[GGA-PBEsol] InAlSb2 (P3m1, no. 156), +2% strain along [11-20], no Poisson relaxation: lowest optical phonon at the zone centre (negative if imaginary) = 35.80 cm⁻¹
[MACE-MPA-0 (machine-learned potential)] LiInFe4O8 (F-43m) (remark: not the ground state): lowest optical phonon at the zone centre (negative if imaginary) = 127.7 cm⁻¹
[GGA-PBE] WAl (P-6m2): lowest optical phonon at the zone centre (negative if imaginary) = 178.2 cm⁻¹
[PET-OMat-S (machine-learned potential)] HfAl (P-6m2, no. 187): lowest optical phonon at the zone centre (negative if imaginary) = 142.8 cm⁻¹
[EAM (force field)] Cu2Al3 (P-3m1, no. 164), biaxial ε∥ = -1.6%, (0001) plane: lowest optical phonon at the zone centre (negative if imaginary) = 113.2 cm⁻¹
[GGA-PBE] hcp Ag, +0.5% uniaxial strain parallel to [0001]: lowest optical phonon at the zone centre (negative if imaginary) = 64.15 cm⁻¹
[PET-MAD-S 1.6 (machine-learned potential)] Li4InGe (P-6m2, no. 187): lowest optical phonon at the zone centre (negative if imaginary) = -100.4 cm⁻¹
[GGA-PBEsol] InGaP2 (P3m1, no. 156): lowest optical phonon at the zone centre (negative if imaginary) = 59.45 cm⁻¹
[GGA-PBEsol] SnGeSe4, sheet, -2.4% biaxial strain in its plane: lowest optical phonon at the zone centre (negative if imaginary) = 61.63 cm⁻¹
[MACE-MPA-0 (machine-learned potential)] Ti2MoNi (P4/mmm, no. 123): lowest optical phonon at the zone centre (negative if imaginary) = 120.7 cm⁻¹
[SevenNet-0 (machine-learned potential)] Ba2SrZr3O9 (Cmmm, no. 65): lowest optical phonon at the zone centre (negative if imaginary) = -66.21 cm⁻¹
[GGA-PBE] CdZnO2 (R3m, no. 160), biaxial ε∥ = +3%, (10-10) plane: lowest optical phonon at the zone centre (negative if imaginary) = 63.35 cm⁻¹
[PET-OMat-S (machine-learned potential)] InGa4AsSb4 (R3m, no. 160): lowest optical phonon at the zone centre (negative if imaginary) = 28.82 cm⁻¹
[r²SCAN] In2O (Pn-3m, no. 224): lowest optical phonon at the zone centre (negative if imaginary) = -84.77 cm⁻¹
[MACE-MPA-0 (machine-learned potential)] NbWMoSi6 (Fmm2, no. 42): lowest optical phonon at the zone centre (negative if imaginary) = 137.8 cm⁻¹
[PBE+D3(BJ)] Cd2PI (R3m, no. 160), +1.5% biaxial (0001) strain at constant perpendicular cell length: lowest optical phonon at the zone centre (negative if imaginary) = 30.78 cm⁻¹